Computed values

| Crystal | Symmetry | Functional | Remark | Electron band mass [m_e] |
|---|---|---|---|---|
| gallium niobium oxide (GaNbO4) | Cmcm, #63 | rMGGAC | - | 0.99 |
| LuBa2AsO6 | Fm-3m, #225 | r²SCAN | - | 0.39 |
| HfCdAu2Se2Te2 | Fmm2, #42 | r2SCAN+D3(BJ) | - | 0.51 |
| NaBrCl2 | P63/mmc, #194 | PBEsol+D4 | - | 0.61 |
| MgCdCa2O4 | R3m | r2SCAN+rVV10 | - | 0.37 |
| ordered AlP0.75As0.25 | P-4m2, #115 | r²SCAN | - | 0.31 |
| InAlGa2As3Sb | Cm, #8 | r²SCAN | - | 0.05 |
| KBrCl2 | R-3m, #166 | r²SCAN | - | 1.16 |
| Al2BP2As | P3m1, #156 | WC | - | 0.34 |
| cadmium tin iodide (CdSn2I6) | C2/m, #12 | r2SCAN+rVV10 | - | 0.39 |
| In4Si3GeO14 | P1 | r2SCAN+D3(BJ) | - | 0.35 |
| tin silicide (SnSi5) | I-4m2, #119 | BEEF-vdW | - | 0.30 |
| TaAu3Se2Te2 | Cmm2, #35 | MS2 | - | 0.24 |
| Cs4SeS5 | Cm | r²SCAN | - | 0.66 |
| PtPdNa2P2S8 | Fmmm, #69 | GGA-PBEsol | - | 0.52 |
| Al3InPSb3 | R3m, #160 | GGA-PBEsol | - | 0.17 |
| ordered Mg0.25Zn0.75Se | P-43m, #215 | r2SCAN-L | - | 0.15 |
| MgLi2GeSe2S2 | C2, #5 | GAM | doubtful | 0.71 |
| PbSrSO6 | P312, #149 | optB86b-vdW | - | 0.43 |
| Ga2Al3N4P | Imm2, #44 | r²SCAN | - | 0.38 |
| BeCd2ZnTe4 | R3m | GGA-PBEsol | - | 0.10 |
| ordered GaTe0.5S2.5 | P1, #1 | GGA-PBEsol | - | 0.61 |
| SnC2N2Te2 | P-1, #2 | rVV10 | - | 1.01 |
| rubidium cesium zinc phosphide (RbCsZn2P2) | P-3m1, #164 | r²SCAN | - | 0.40 |
| cesium rhodium selenide (CsRhSe2) | P-3m1, #164 | GGA-PBEsol | - | 0.37 |
| NaYOS | R-3m, #166 | GGA-PBEsol | - | 0.41 |
| CaSiTeO6 | P-6c2 | mBEEF | - | 0.61 |
| ordered ZrS0.5Se1.5 | P-3m1, #164 | rVV10 | - | 0.46 |
| cesium aluminum chloride (Cs2AlCl5) | P4/mmm, #123 | mTASK | - | 0.80 |
| Ta2GaAlCa2O10 | C2, #5 | r2SCAN+D3(BJ) | - | 0.96 |
| TiSiC2 | P63mc, #186 | r²SCAN | - | 0.41 |
| La3YAl4S12 | Pm | r²SCAN | doubtful | 1.12 |